{"compound": "hexagonal TaB₂", "system": "r2SCAN structure", "method": "LAK + Boltzmann transport with a constant mean free path", "remark": "the same calculation in r2SCAN missed its lab check", "apparent charge-carrier density from the modulus of the mean Hall constant at 295 K [×10²² cm⁻³]": 5.59, "carrier Hall mobility normalised to a mean free path of 1 nm at 295 K [cm2/V·s]": 1.96}
{"compound": "Cl substituting for Co at the coincidence interface of Si-terminated CoSi2(111) with two sheets of graphene", "system": "one solute atom per 1.10 nm², matched at 3:7 surface cells, rotated by 10.9°, graphene strained by 0.1% and 0.1%", "method": "RPBE+D4", "remark": "the same calculation in r2SCAN missed its lab check; an idealized interface, with no sites tried inside the graphene", "per-solute change in Griffith work of fracture with the solute retained on the graphene surface (Rice-Wang theory, negative if embrittling) [eV]": 1.99}
{"compound": "Cl atom transfer from adsorbed SiClCH3 to the Si-terminated Mo3Si(110) surface, leaving SiCH3*", "method": "harmonic transition-state theory on optB88-vdW//rev-vdW-DF2", "remark": "the same calculation in rev-vdW-DF2 missed its lab check on barriers", "base-10 logarithm of the forward reaction rate constant in s⁻¹ at 200 °C": 10.0, "base-10 logarithm of the forward reaction rate constant in s⁻¹ at 300 °C": 10.6, "base-10 logarithm of the forward reaction rate constant in s⁻¹ at 400 °C": 11.0, "log10 kb (s⁻¹ per site, unit coverages) at 300 °C": 10.3}
{"compound": "hydroxylated (0001) surface of α-Al₂O₃ with a bridging OH density of 15.3 nm⁻²", "system": "surface O atom (bonded to H and 2 Al, and to Hf of the adsorbate; donating 2 H bonds to O; 0.2 Å above the adsorbate-free surface's top heavy atom) beside intact adsorbed Hf(OiPr)4, coverage 0.73 per nm²", "method": "r²SCAN+rVV10", "d_O-H [Å]": 0.98, "minimum bond distance r_min(O–Al) [Å]": 1.90, "d_max(O–Al) [Å]": 2.19, "O–Hf(ads) bond length [Å]": 2.29, "shortest donated H···O hydrogen-bond length [Å]": 1.98}